Simulation summary

[DFT (LDA)] orthorhombic K₂P₃ in Fmmm, V_P⁰ center (4-fold site), 30-atom supercell: theoretical gap between the highest occupied and lowest unoccupied levels = 0.000 eV
[DFT (PBEsol)] NiVO4 in C2/c, neutral O vacancy (3-fold site), 36-atom cell: theoretical gap between the highest occupied and lowest unoccupied levels = 0.000 eV
[DD-r2SCANH] monoclinic TeBr₄ in C2/c, V_Br⁰ center (2-fold site), 30-atom supercell: theoretical gap between the highest occupied and lowest unoccupied levels = 2.128 eV, net spin magnetisation per cell = 1 μ_B
[DFT (r2SCAN)] orthorhombic GeSi₂ in Amm2, V_Si⁰ center (site 4 of 4), 36-atom supercell: theoretical gap between the highest occupied and lowest unoccupied levels = 0.000 eV
[r2SCAN+D3(BJ)] rhombohedral Al₂NP in R3m, Sn_P center, 1 out of 7: theoretical gap between the highest occupied and lowest unoccupied levels = 0.034 eV
[DFT (r2SCAN)] tetragonal PbSe₂ in I4/mcm, substitutional vanadium impurity at the Pb site, 12.5% V-doped: theoretical gap between the highest occupied and lowest unoccupied levels = 0.000 eV
[DFT (LDA)] trigonal Sn₂Pt₂S₅Se₃ in P3m1: theoretical gap between the highest occupied and lowest unoccupied levels = 0.192 eV
[DD-r2SCANH] monoclinic RbNbS₃ in Cm, Bi_S center (site 3 of 4), 1 out of 18: theoretical gap between the highest occupied and lowest unoccupied levels = 1.314 eV, net spin magnetisation per cell = 1 μ_B, max. atomic spin moment ms = 0.371 μ_B
[vdW-DF3-opt2] Ga7N2P5 in I-4m2, Cd substituting for Ga (site 4 of 4), 7.14% Cd: theoretical gap between the highest occupied and lowest unoccupied levels = 0.000 eV
[TM] Ca6Si2O in P21/c, Hf substituting for Ca (site 1 of 3), 1 in 24 (remark: doubtful: the moment doesn't fit the electron count, so bands are partly filled on this k-mesh): theoretical gap between the highest occupied and lowest unoccupied levels = 0.000 eV
[DFT (PBEsol)] rhombohedral Cd₇Se₂Te₅ in R3m, Zn_Cd center (site 4 of 7), 1 out of 21: theoretical gap between the highest occupied and lowest unoccupied levels = 0.194 eV
[hybrid DFT (HSE06)] beta-Ga₂Se₃ in Cc, Ni_Ga center (site 2 of 2), 8.33% Ni-doped: theoretical gap between the highest occupied and lowest unoccupied levels = 0.547 eV, net spin magnetisation per cell = 3 μ_B, max. atomic spin moment ms = 1.554 μ_B
[DFT (r2SCAN)] monoclinic Ga₄NP₂As in Cm, Te_P center (site 2 of 4), 1 out of 12: theoretical gap between the highest occupied and lowest unoccupied levels = 0.000 eV
[DFT (PBEsol)] monoclinic CdSnAsSb in Cc, Mg_Cd center, 1 out of 8: theoretical gap between the highest occupied and lowest unoccupied levels = 0.015 eV
[hybrid DFT (HSE06)] LaBiO4 in P21/c, Ge substituting for Bi, 1 in 4: theoretical gap between the highest occupied and lowest unoccupied levels = 2.283 eV, net spin magnetisation per cell = 1 μ_B, max. atomic spin moment ms = 0.782 μ_B
[RS-DDH] cubic Mg₃ZnO₄ in P4̄3m, N_O center, 1 out of 16: theoretical gap between the highest occupied and lowest unoccupied levels = 2.100 eV, net spin magnetisation per cell = 1 μ_B, max. atomic spin moment ms = 0.565 μ_B